Q: What does LAK + Boltzmann transport with a constant relaxation time give for LaZn4 in Cmcm, No. 63 (r2SCAN-optimized geometry with lattice parameters c < a < b) (remark: the same calculation in r2SCAN missed its lab check on Hall coefficients for a constant mean free path)?
A: The ordinary Hall effect (OHE) coefficient in a weak a-axis magnetic field at 295 K (negative for electrons) is 3.11 ×10⁻¹⁰ m³/C, the normal Hall coefficient at 295 K (low field along b, negative for n-type conduction) is -2.89 ×10⁻¹⁰ m³/C, the 295 K low-field ordinary Hall coefficient (B along c, electrons negative, holes positive) is -0.647 ×10⁻¹⁰ m³/C and the ordinary Hall coefficient R0 in the weak-field limit at 295 K, averaged over directions (negative for electron-like carriers) is -0.143 ×10⁻¹⁰ m³/C.

Q: What does LAK + Boltzmann transport with a constant relaxation time give for Heusler YAu2In in Fm-3m (r2SCAN structure) (remark: the same calculation in r2SCAN missed its lab check on Hall coefficients for a constant mean free path; the mean Hall coefficient's sign depends on the scattering that is assumed)?
A: The low-field ordinary Hall constant at 295 K (positive if hole-like) is -0.206 ×10⁻¹⁰ m³/C.

Q: What does r2SCAN + Boltzmann transport with electron-phonon scattering give for δ′-dititanium nitride (remark: this method missed its lab check on Hall coefficients for a constant mean free path)?
A: The ordinary Hall effect (OHE) coefficient in a weak a-axis magnetic field at 295 K (negative for electrons) is 4.18 ×10⁻¹⁰ m³/C, the 295 K low-field ordinary Hall coefficient (B along c, electrons negative, holes positive) is 1.47 ×10⁻¹⁰ m³/C, the ordinary Hall coefficient R0 in the weak-field limit at 295 K, averaged over directions (negative for electron-like carriers) is 3.27 ×10⁻¹⁰ m³/C and the phonon-limited Hall mobility at 295 K from direction-averaged transport coefficients is 8.7 cm²/Vs.

Q: What does PBEsol + Boltzmann transport with a constant relaxation time give for Li2Tl in Cmcm (r2SCAN structure, axes a < c < b) (remark: the same calculation in r2SCAN missed its lab check on Hall coefficients for a constant mean free path)?
A: The ordinary Hall effect (OHE) coefficient in a weak a-axis magnetic field at 295 K (negative for electrons) is 1.61 ×10⁻¹⁰ m³/C, the normal Hall coefficient at 295 K (low field along b, negative for n-type conduction) is 0.973 ×10⁻¹⁰ m³/C, the 295 K low-field ordinary Hall coefficient (B along c, electrons negative, holes positive) is 1.06 ×10⁻¹⁰ m³/C and the ordinary Hall coefficient R0 in the weak-field limit at 295 K, averaged over directions (negative for electron-like carriers) is 1.21 ×10⁻¹⁰ m³/C.

Task: estimate the r2SCAN with spin–orbit coupling + Boltzmann transport with a constant relaxation time result for strontium triarsenide in C2/m, No. 12 (r²SCAN geometry, cell setting with c < b < a) (remark: the same calculation in r2SCAN missed its lab check on Hall coefficients for a constant mean free path; without dispersion, so weakly bound layers or chains may lie too far apart; its Fermi surface is small, so slight doping could change this greatly; the mean Hall coefficient's sign depends on the scattering that is assumed; so anisotropic that a polycrystal's value can lie far from the mean).
Answer: ordinary Hall coefficient R0 in the weak-field limit at 295 K, averaged over directions (negative for electron-like carriers) 49.2 ×10⁻¹⁰ m³/C

Task: estimate the r2SCAN + Boltzmann transport with a constant relaxation time result for Hf2Ag in I4/mmm, No. 139 (r²SCAN geometry) (remark: this method missed its lab check on Hall coefficients for a constant mean free path).
Answer: ordinary Hall effect (OHE) coefficient in a weak a-axis magnetic field at 295 K (negative for electrons) 7.58 ×10⁻¹⁰ m³/C, 295 K low-field ordinary Hall coefficient (B along c, electrons negative, holes positive) 2.58 ×10⁻¹⁰ m³/C and ordinary Hall coefficient R0 in the weak-field limit at 295 K, averaged over directions (negative for electron-like carriers) 5.92 ×10⁻¹⁰ m³/C

Task: estimate the LAK + Boltzmann transport with a constant mean free path result for HgTaS2 in R-3m, No. 166 (r²SCAN geometry) (remark: the same calculation in r2SCAN missed its lab check; without dispersion, so weakly bound layers or chains may lie too far apart; the lattice has imaginary phonons at 295 K in one or more functionals; so anisotropic that a polycrystal's value can lie far from the mean).
Answer: ordinary Hall effect (OHE) coefficient in a weak a-axis magnetic field at 295 K (negative for electrons) -2.27 ×10⁻¹⁰ m³/C, 295 K low-field ordinary Hall coefficient (B along c, electrons negative, holes positive) -3.74 ×10⁻¹⁰ m³/C and ordinary Hall coefficient R0 in the weak-field limit at 295 K, averaged over directions (negative for electron-like carriers) -2.76 ×10⁻¹⁰ m³/C

Task: estimate the LAK + Boltzmann transport with a constant relaxation time result for Pd2In in Pnma, No. 62 (relaxed using the r2SCAN functional, b the shortest axis and c the longest) (remark: the same calculation in r2SCAN missed its lab check on Hall coefficients for a constant mean free path; the mean Hall coefficient's sign depends on the scattering that is assumed; so anisotropic that a polycrystal's value can lie far from the mean).
Answer: ordinary Hall effect (OHE) coefficient in a weak a-axis magnetic field at 295 K (negative for electrons) 0.639 ×10⁻¹⁰ m³/C, normal Hall coefficient at 295 K (low field along b, negative for n-type conduction) -1.94 ×10⁻¹⁰ m³/C, 295 K low-field ordinary Hall coefficient (B along c, electrons negative, holes positive) 0.873 ×10⁻¹⁰ m³/C and ordinary Hall coefficient R0 in the weak-field limit at 295 K, averaged over directions (negative for electron-like carriers) -0.141 ×10⁻¹⁰ m³/C

Task: estimate the r2SCAN with spin–orbit coupling + Boltzmann transport with a constant mean free path result for Chevrel-phase Mo3S4 (r²SCAN geometry) (remark: the same calculation in r2SCAN missed its lab check; the mean Hall coefficient's sign depends on the scattering that is assumed).
Answer: ordinary Hall effect (OHE) coefficient in a weak a-axis magnetic field at 295 K (negative for electrons) -2.96 ×10⁻¹⁰ m³/C, 295 K low-field ordinary Hall coefficient (B along c, electrons negative, holes positive) 2.28 ×10⁻¹⁰ m³/C and ordinary Hall coefficient R0 in the weak-field limit at 295 K, averaged over directions (negative for electron-like carriers) -1.22 ×10⁻¹⁰ m³/C

Task: estimate the r2SCAN + Boltzmann transport with a constant mean free path result for LaRe2Si2 in Imma (r2SCAN structure, axes a < b < c) (remark: this method missed its lab check; a component's sign depends on the scattering that is assumed; the bands' parts of the mean Hall coefficient nearly cancel, so unequal scattering could change even its sign; so anisotropic that a polycrystal's value can lie far from the mean).
Answer: ordinary Hall effect (OHE) coefficient in a weak a-axis magnetic field at 295 K (negative for electrons) -1.60 ×10⁻¹⁰ m³/C, normal Hall coefficient at 295 K (low field along b, negative for n-type conduction) 1.18 ×10⁻¹⁰ m³/C, 295 K low-field ordinary Hall coefficient (B along c, electrons negative, holes positive) 0.233 ×10⁻¹⁰ m³/C and ordinary Hall coefficient R0 in the weak-field limit at 295 K, averaged over directions (negative for electron-like carriers) -0.064 ×10⁻¹⁰ m³/C

Q: What does HSE06 + Boltzmann transport with a constant relaxation time give for VIr3 in Pm-3m, No. 221 (r²SCAN geometry) (remark: the same calculation in r2SCAN missed its lab check on Hall coefficients for a constant mean free path)?
A: The low-field ordinary Hall constant at 295 K (positive if hole-like) is 3.00 ×10⁻¹⁰ m³/C.

Task: estimate the HSE06 + Boltzmann transport with a constant relaxation time result for cubic rhenium trioxide (r²SCAN geometry) (remark: the same calculation in r2SCAN missed its lab check on Hall coefficients for a constant mean free path).
Answer: low-field ordinary Hall constant at 295 K (positive if hole-like) -2.51 ×10⁻¹⁰ m³/C